First-principles data

formula  system  functional  remark  result
B1 magnesium monoxide  interstitial chlorine  DD-RSH-CAM  the guest may have taken a host atom's site; this charge state isn't settled  d_min(Cl–Mg), q = +2 2.32 angstrom
H abstraction from adsorbed SiHOC(CH3)(CHC(CH3)(O)), giving SiOC(CH3)(CHC(CH3)(O))* + H*, on Ir(211)  -  RPBE//rev-vdW-DF2  not checked against measurements  ΔE_r (each adsorbed species calculated separately) -0.98 eV
zinc-blende Si0.5Ge0.5  silicon self-interstitial, an ordered alloy, charge +1, spin 1/2, about C1 symmetry, nucleus: Si with 3 Ge at 2.35 to 2.49 Å and 1 Si at 2.41 Å, with the most spin  r2SCAN on HSE06 geometries  this charge is never the stable one; sensitive to the k-mesh; rough, as it's sensitive to the k-mesh; the isotropic part lacks core polarization  ²⁹Si isotropic hf coupling (A_xx + A_yy + A_zz)/3 -129 MHz; A_dip(²⁹Si) (A∥ = A_iso + 2A_dip) -43.3 MHz
HfCl4 on mixed Cl/NH-terminated β-Si3N4(0001), 6.0 Cl and 6.0 NH per nm²  adsorbed without dissociation, 0.67/nm²  CCSD(T)-corrected RPA+rSE//r2SCAN+rVV10  not checked against measurements  binding energy to the surface (negative if bound) -0.35 eV